DFT results

At the r2SCAN+rVV10 level, Al/Ta co-substituted rutile TiO2 (1 Al and 1 Ta per 8 f.u., each replacing one Ti) (most stable candidate in the search, 0% biaxially strained (001) layer with Cm symmetry, rutile prototype axes with b ≥ a) (remark: not checked against measurements) shows a lattice constant a of 4.580 Å, a lattice constant b of 4.580 Å, a lattice constant c of 2.957 Å, a volume per formula unit of 31.02 Å³ and a largest deviation of a cell angle from 90° of 0.3 degrees.
According to optB88-vdW//rev-vdW-DF2, CF4 adsorbed on Ir(111) (remark: the same calculation in rev-vdW-DF2 missed its lab check) has an adsorption energy (negative if bound) of -0.23 eV and a formation energy (against HF(g), CH4(g) and H2(g)) of 2.23 eV.
According to PBE0-D3(BJ)//ωB97X-D3(BJ), the unimolecular gas-phase decomposition of Au(OH) to Au + OH (remark: not checked against measurements) has a bond dissociation energy at 0 K of 2.25 eV.
At the LAK on r2SCAN geometries level, an O atom (bonded to 2 In and 2 Zn; to 2 In and 1 Zn without the defect; 3.77 Å from the defect) at interstitial H (charge +1; as a hydroxyl; nearest metals Zn at 2.7 Å, In at 2.7 Å, In at 2.9 Å, Zn at 3.0 Å and In at 3.2 Å) in a-In-Zn-O (cation ratio In:Zn = 2:1) (remark: such values missed their lab check; a learned potential made the glass) shows a quadrupole coupling C_Q of ¹⁷O of -1.71 MHz.
According to optB88-vdW//rev-vdW-DF2, cyclo[CH2CH2CH2CH2CH2]* → cyclo[CH2CH2CH2CH2CH]* + H* on Ru(10-15) (remark: the same calculation in rev-vdW-DF2 missed its lab check) has an activation barrier from the adsorbed reactant of 0.27 eV and an energy of the transition state relative to the gas-phase reactant of -0.52 eV.
At the HSE06-D3(BJ)//r2SCAN+rVV10 level, the reaction As (second layer) + Si (top layer) → As (top layer) + Si (second layer) (direct exchange between the top two layers; the two bonded atoms swap places directly, with no adatom or vacancy to help) on adsorbate-free Si(001)-(2×1) strained biaxially by +3.0% in the surface plane (surface cell area 2.51 nm²) (remark: not checked against measurements; a bare dimer is flat rather than buckled in some state; a higher saddle may lie on the way; a structure isn't fully relaxed; its electronic state is in doubt; on this stretched face a flat dimer may be lower) shows an activation barrier of 1.44 eV and a reverse barrier (from an intermediate) of 2.25 eV.
At the transition-state theory on HSE06-D3(BJ)//r2SCAN+rVV10 level, the reaction [C2H5O]* + HfCl4 → Cl* + [C2H5O]HfCl3 at a full inhibitor layer of ethanol (bound by EtOH + OH* → C2H5O* + H2O; 4.7 per nm²), less one molecule per cell, on a-Ta2O5 (4.7 OH/nm²) (lateral cell area 1.27 nm², under 10 Pa of gas) (remark: not checked against measurements; an upper limit; one patch of a glass that a learned potential made; the slab has a lower form; with estimated vibrations) shows a log10 of the net rate per site in s⁻¹, ignoring competing reactions (150 °C) of 4.1, a log10 of the net rate per site in s⁻¹, ignoring competing reactions (250 °C) of 4.1 and a log10 of the net rate per site in s⁻¹, ignoring competing reactions (350 °C) of 4.1.
According to HSE06 on r2SCAN geometries, an O atom (bonded to 2 In and 1 Zn at 1.94 to 2.20 Å) in amorphous In-Ga-Zn-O (In:Ga:Zn = 3:1:2) (defect-free, melt-quenched sample 3) (remark: such values missed their lab check; a learned potential made the glass) has a quadrupole coupling C_Q of ¹⁷O of 3.55 MHz.
At the CCSD(T)//PBE0-D3(BJ) level, the gas-phase reaction InH2(NiPr2) → InH2 + NiPr2 (remark: not checked against measurements) shows a bond dissociation enthalpy at 298 K of 271.1 kJ/mol.
According to RPBE, Ge migration by the vacancy mechanism in Cu (Fm-3m) (path: the lowest for long-range travel, on Cu's site, paired with a vacancy of Cu) (remark: a rival form or path lies close; the same calculation in PBEsol missed its lab check) has a migration volume (positive if pressure raises the barrier) of 2.1 Å³, a slope of the migration barrier with tensile biaxial strain in the (111) plane (minimum over orientations) of -25 meV/%, a slope of the migration barrier with tensile biaxial strain in the (111) plane (maximum over orientations) of -16 meV/%, a slope of the migration barrier with tensile strain under uniaxial stress along [100] (minimum over orientations) of -50 meV/% and a slope of the migration barrier with tensile strain under uniaxial stress along [100] (maximum over orientations) of 20 meV/%.
According to ωB97M-V without VV10//ωB97X-D3(BJ), gaseous As(OMe)2 (name: dimethoxoarsenic) has a dipole moment of 0.79 D.
At the TASK level, interstitial hydrogen near the interface between amorphous HfO2 and the underlying amorphous In3GaZn2O8 (host a-HfO2, depth from interface 2: 0.1 Å, bonded neighbors: 1 O at q = +1, 1 Hf and 1 In at q = -1) (remark: one site in one model; one charge is only metastable; its depth differs with its charge; the same calculation in HSE06 missed its lab check) shows a transition level above valence band of amorphous In3GaZn2O8 (+1/-1) of 2.60 eV.
According to r2SCAN-D4/SMD//B3LYP-D4, the aqueous oxidation of the Si-H bond of SiH(GeH3)F-H (a cluster model of SiGe) by HO2⁻ (3 further explicit waters, etchant at 1 mol/L, multistep oxidation) (remark: this method missed its lab check) has a Gibbs energy of the reactant complex relative to the separated reactants (25 °C) of 21.4 kJ/mol, a Gibbs energy of the intermediate relative to the separated reactants (adduct, 25 °C) of -36.9 kJ/mol, a Gibbs energy of the second transition state relative to the separated reactants (H-O forms, Si-H breaks, O-O breaks and H transfer, 25 °C) of -15.0 kJ/mol and a Gibbs energy of the product complex relative to the separated reactants (25 °C) of -458.1 kJ/mol.
At the r²SCAN level, C on N's site next to O on N's site in BN (F-43m) (charge 0, atom: C with 4 B at 1.52 to 1.57 Å, part of the defect) shows a Bader charge of C (ground state) of -2.49 e.
At the HSE06 on r2SCAN geometries level, the inversion boundary (IDB* model) with (10-10) boundary plane in hexagonal GaN (P6_3mc) (3% compressive strain normal to the plane, including the work done against the constant normal stress, periodic repeat of 30 Å) (remark: not checked against measurements) shows a theoretical band gap without the fault of 3.286 eV.
At the RPBE//rev-vdW-DF2 level, the reaction AlH(CH3)2Cl* → Al(CH3)2Cl* + H* on Al/Co-terminated CoAl(110) (remark: this method puts whole depositions too far uphill) shows a reaction energy (each species adsorbed separately) of -0.35 eV.
According to r2SCAN+rVV10, the etch step (*Si)SiF3 + H2O(g) → *SiH + SiF3(OH)(g) (H2O breaking the last Si-Si back bond; once the site has reacted with 2 F2) on Si(100)-(2×1), with one F on each dimer atom (1.18 nm² cell) (remark: may include the relief of strain in an etched pit) has a length of the new Si-H bond in the product of 1.48 Å.
According to GGA-PBEsol, hexagonal AlN (P6_3mc) (wurtzite, uniaxial tension along [10-10], all other stress components relaxed) has a true tensile stress (at 1% tensile strain) of 3.16 GPa, a true tensile stress (at 2.5% tensile strain) of 7.88 GPa, a true tensile stress (at 5% tensile strain) of 15.6 GPa, a true tensile stress (at 7.5% tensile strain) of 22.7 GPa, a true tensile stress (at 10% tensile strain) of 29.2 GPa and a true tensile stress (at 12.5% tensile strain) of 34.8 GPa.
At the r2SCAN-D4/SMD//B3LYP-D4 level, the aqueous cleavage of the Si-N bond of Si(OH)3-NHCH3 (a cluster model of SiCN) by water (3 further explicit waters, in pure water, associative path) (remark: this method missed its lab check) shows a Gibbs energy of the reactant complex relative to the separated reactants (25 °C) of -3.7 kJ/mol, a Gibbs energy of the first intermediate relative to the separated reactants (adduct, 25 °C) of 32.7 kJ/mol, a Gibbs energy of the second intermediate relative to the separated reactants (adduct, 25 °C) of -19.4 kJ/mol, a Gibbs energy of the third transition state relative to the separated reactants (Si-N breaks, 25 °C) of -5.9 kJ/mol and a Gibbs energy of the product complex relative to the separated reactants (25 °C) of -49.7 kJ/mol.
According to r²SCAN, Cu migration by the vacancy mechanism in ZrN (Fm-3m) (on Zr's site, paired with a vacancy of Zr) has a Bader charge of Cu (in the lowest state) of 0.48 e, a magnetic moment of Cu (in the lowest state) of 0.0 μB, a relaxation volume (in the lowest state) of -1.1 Å³ and a shortest Cu-N distance (in the lowest state) of 1.82 Å.
At the LAK on r2SCAN geometries level, an O atom (bonded to 1 Ga and 2 Zn at 1.82 to 1.95 Å) in amorphous In-Ga-Zn-O (In:Ga:Zn = 5:1:3) (defect-free, melt-quenched sample 1) (remark: such values missed their lab check; a learned potential made the glass) shows a quadrupole coupling C_Q of ¹⁷O of 4.20 MHz.
At the r2SCAN with semicore states level, an O atom (bonded to 2 In and 2 Zn at 1.96 to 2.15 Å) in amorphous InGaZnO4 of low density (5.53 g/cm³) (defect-free, quenched sample 6) (remark: such values missed their lab check; a learned potential made the glass; the sign means little, as η is near 1) shows a quadrupole coupling C_Q of ¹⁷O of -2.59 MHz.
According to r2SCAN+rVV10//rev-vdW-DF2, the reaction MoO(PhEt)* → Mo(PhEt)* + O* on Mo(111) (PhEt: ethylbenzene) (remark: this method puts whole depositions too far uphill) has a reaction energy (each species adsorbed separately) of -0.03 eV.
According to optB88-vdW//rev-vdW-DF2, the reaction Al(N(CH3)2)2(CH3)* → Al(N(CH3)2)2* + CH3* on Al-terminated Al3Ta(110) (remark: this method puts whole depositions too far uphill) has a reaction energy (each species adsorbed separately) of 0.67 eV.